First-principles data

crystal, case, theory, remark, "gain ΔN_s in sphere-integrated s-state occupation, referenced to the same atom in the defect-free system"
glassy InGaZnO4, "In atom (with a share of the trapped electrons; neighbours O at 2.10, 2.23, 2.25, 2.36 and 2.44 Å; nearest metal In at 2.79 Å; 5.1 Å from the defect) at interstitial H (charge -1; as a hydroxyl; nearest metals Zn at 2.4 Å, Ga at 2.5 Å, Ga at 2.5 Å, In at 2.7 Å and Zn at 3.2 Å)", DFT-r2SCAN, "a learned potential made the glass; metals trap two of the electrons, and in HSE06 such forms are almost never as stable as charge +1; includes a lasting rearrangement of the glass", 0.11